We ran TASK on a dangling O bond (one Si back-bond) in the near-interface region of SiO2 on Si(111) (in the amorphous SiO2, 4.2 Å away from interface 1) (remark: one site in one model; shallow levels aren't counted; the defect moves or rebonds away from this site; its rebonding leaves an atom further out short of a bond) and found that its q for all E_F within the Si band gap is 0.00 e.
When an O-vacancy center plus extra H in the near-interface region of the HfO2/Si(001) structure (6.5 Å into the amorphous HfO2 from interface 1, the upper (001) face of silicon against HfO2) is calculated with TASK (remark: one site in one model; shallow levels aren't counted), the q for all E_F within the Si band gap is 1 e.
We ran TASK on an O vacancy near the interface of HfO2/SiO2 on Si(110) (1.2 Å into the amorphous SiO2 from interface 1, the upper (110) face of Si against SiO2, at a site bonded to 2 Si) (remark: one site in one model; shallow levels aren't counted; the defect moves or rebonds away from this site) and found that its q for all E_F within the Si band gap is 0.00 e.
When a Si dangling bond (backed by two N and one O) with Sb in place of the Si near the interface of Si2N2O on Si(001) (3.4 Å into the amorphous Si2N2O from interface 2) is calculated with HISS (remark: one site in one model; shallow levels aren't counted), the q for all E_F within the Si band gap is 0.00 e.
We ran TASK on interstitial H near the interface of Si3N4 on Si(111) (0.9 Å into the amorphous Si3N4 from interface 1, bonded to 1 N at charge +1, bonded to 1 N at charge -1) (remark: one site in one model; shallow levels aren't counted) and found that its q for all E_F within the Si band gap is 1 e.
We ran HSE on an N dangling bond (backed by two Si) with added Cl near the interface of Si4O5N2 on Si(001) (4.5 Å into the amorphous Si4O5N2 from interface 2) (remark: one site in one model; shallow levels aren't counted; a lower structure may be missing) and found that its q for all E_F within the Si band gap is 0.00 e.
When a vacant O site near the interface of the Hf0.5Zr0.5O2/SiO2 stack on the (001) face of Si (3.6 Å into the amorphous Hf0.5Zr0.5O2 from interface 2, the first interface of SiO2 with Hf0.5Zr0.5O2, at a site bonded to 1 Hf + 3 Zr) is calculated with HSE (remark: one site in one model; shallow levels aren't counted; the defect moves or rebonds away from this site; a lower structure may be missing), the q for all E_F within the Si band gap is 2 e.